Simulation summary

Calculations on LaFCl2 in P63/mmc with PBEsol+D3(BJ) (remark: doubtful: it relaxed to a cell whose proportions differ from the given one's by over 8%) yield a volume of 22 Å³ per atom. With PET-OMAD-S (machine-learned potential), we obtain for ordered Mg0.5Zn0.5MoO4 in P2 (+1.5% shear strain between [010] and [001]) an energy relative to the unstrained cell of 0.392 meV/atom and a shear stress of 0.753 GPa. Calculations on Cd5HgS5Te in P3m1 (at 2 GPa) with Stillinger-Weber (force field) yield a volume of 25 Å³ per atom. Calculations on calcium vanadium oxide (Ca2V3O8) in C2/m with r2SCAN yield a largest spin moment on one atom of 0.866 μB. Calculations on C6F4I2 in P21/c (at 2 GPa) with r2SCAN+D3(BJ)-ATM+SOC yield a theoretical smallest direct gap of 3.212 eV. Calculations on Pd4CuIn5 intermetallic in P3m1 with r2SCAN yield a volume of 19 Å³ per atom. With MS0, we obtain for In2C3P6 in Cmmm an energy of formation of 0.8 eV per atom. Calculations on Lu3Rh2Pt in P4/mmm with r2SCAN+SOC (remark: doubtful) yield a density of states within about 0.2 eV of the Fermi level of 0.394 states/eV per atom.